Cu2ZnSnS4 [I-4], +1.2% biaxial strain in the (001) plane
functional: BEEF-vdW
total energy per atom referenced to zero strain: 1.276 meV per atom
average of the two in-plane principal stresses (tension taken as positive): 0.871 GPa

NiPt [No. 166], ε_biax = +1.5% in the (10-10) plane
functional: EAM (force field)
total energy per atom referenced to zero strain: 4.513 meV per atom
average of the two in-plane principal stresses (tension taken as positive): 3.759 GPa

ScInAl2N4 [No. 115], ε_biax = +1.6% in the (001) plane
functional: DFT-PBEsol
total energy per atom referenced to zero strain: 3.344 meV per atom
average of the two in-plane principal stresses (tension taken as positive): 2.628 GPa

InAl3As2Sb2 [No. 160], ε_biax = +3% in the (0001) plane
functional: PET-OMAD-S (machine-learned potential)
total energy per atom referenced to zero strain: 17.00 meV per atom
average of the two in-plane principal stresses (tension taken as positive): 3.177 GPa

Sc2O2S [No. 164], ε_biax = -1.5% in the (0001) plane
functional: DFT-r2SCAN
total energy per atom referenced to zero strain: 5.713 meV per atom
average of the two in-plane principal stresses (tension taken as positive): -4.386 GPa

Pb2SnSe2Te [No. 164], ε_biax = +4.5% in the (10-10) plane
functional: DFT-PBEsol
total energy per atom referenced to zero strain: 27.61 meV per atom
average of the two in-plane principal stresses (tension taken as positive): 3.212 GPa

Mg4CdZnO6 [P-3m1], -1.6% uniaxial strain along [0001]
functional: DFT-r2SCAN
total energy per atom referenced to zero strain: 2.485 meV per atom
uniaxial tensile stress (negative in compression): -4.754 GPa

Hg3In3As2PSe3 [No. 8], ε_biax = +1.5% in the (010) plane
functional: DFT-r2SCAN
total energy per atom referenced to zero strain: 3.684 meV per atom
average of the two in-plane principal stresses (tension taken as positive): 1.404 GPa